Calculated properties

At the r²SCAN level, CaRhIn4 [Pmma] shows a ρ_el-ph (T = 300 K, lowest-resistivity direction) of 12.31 μΩ-cm. At the r²SCAN level, LaPr3Ga4O12 [Pm] shows a LTC in the direction of easiest heat flow at 300 K from the phonon Boltzmann equation at the r2SCAN level of 6.17 W/m·K. According to r2SCAN with independent particles and HSE06's gap, where absorption reaches 1 per μm, Cu₂MgSiTe₃S [Cm] (remark: by direct transitions alone, 0.17 eV above the indirect gap) has a threshold energy hν for an absorption coefficient of 1 per micron of 1.89 eV. At the derived from AMSET without the carriers' screening of phonons (r2SCAN's bands fitted to HSE06's, with spin-orbit coupling), and from the phonons' Boltzmann equation (r2SCAN+rVV10) level, YSb₃Te₆ [P2₁/m] shows a ZT_max (n-type, T = 900 K, κ_ph scaled from 300 K) of 1.024. According to r²SCAN, a (021)-oriented Nb₅Ir surface [Cmmm] has a workfunction of 3.72 eV. According to r²SCAN, ZnIn2Se4 [I-4] has a lattice thermal conductivity along the a axis at 300 K from the Boltzmann transport equation with r2SCAN of 4.79 W/m·K, a phonon thermal conductivity along b at 300 K from r²SCAN Boltzmann transport calculations of 4.79 W/m·K, a lattice thermal conductivity along the c axis at 300 K (BTE, r2SCAN) of 5.64 W/m·K, a phonon mean free path at 50% cumulative lattice thermal conductivity at 300 K (BTE, r2SCAN) of 83.0 nm, an average lattice thermal conductivity κ_L at 300 K without isotope scattering (Boltzmann transport equation, r2SCAN) of 5.16 W/m·K and a relative weight of four-phonon processes in the scattering of heat-conducting phonons at 300 K (r2SCAN Boltzmann transport) of 10.3 %. At the r²SCAN level, In2SnSe [I-42d] shows an enthalpy of formation of -0.31 eV per atom. At the r²SCAN level, Sc₂GaV₂O₈ [C2/m] shows a mean atomic volume of 10.8 Å³ per atom. At the Boltzmann equation in r2SCAN, with Mg's mass set to 137 level, LiMgAlH₆ [P321] (temperature: 300, mass of: Mg, mass: 137.0) shows an orientation-averaged phonon thermal conductivity at 300 K from the Boltzmann transport equation using r²SCAN and a modified mass for one element of 7.49 W/m·K, a κ_lat (avg., isotopically pure, 300 K, r2SCAN-BTE, mass of one element modified) of 8.38 W/m·K, a mean relative phonon linewidth at 300 K (BTE, r2SCAN, one element's mass changed) of 1.60 %, a wave-like tunneling fraction of the lattice thermal conductivity at 300 K from the Boltzmann transport equation in r2SCAN with the mass of one element altered of 3.00 %, a 4-phonon to total scattering rate ratio τ_4ph⁻¹/τ_tot⁻¹ for heat-carrying modes with one element's mass rescaled (phonon BTE, r2SCAN, 300 K) of 8.0 % and a mean free path above which phonons carry half of the heat at 300 K (Boltzmann transport equation, r²SCAN, altered mass for one element) of 162.1 nm. At the r²SCAN level, a (110)-oriented Sn₂GeSi surface [I-42d] shows a surface energy per unit area of 0.95 J m⁻². At the r²SCAN level, a (111)-oriented Li₂AgIn surface [F-43m] shows a surface energy per unit area of 0.71 J m⁻². At the r2SCAN+rVV10 level, GaSCl [Pca21] shows a theoretical VBM–CBM gap of 3.77 eV. According to r2SCAN+rVV10, Na3MgHP2O8 [P-1] has a bulk modulus B of 83 GPa. According to r2SCAN+rVV10, Cs2SiS3 [C2/m] has a mean atomic volume of 32.5 Å³ per atom. At the r²SCAN level, Zr₆Co₁₆Zn₇ [Fm-3m] shows a mean atomic volume of 13.7 Å³ per atom. At the r²SCAN level, a (100)-oriented A15 V₃Co surface (NM calculation) shows a surface energy per unit area of 3.20 J m⁻².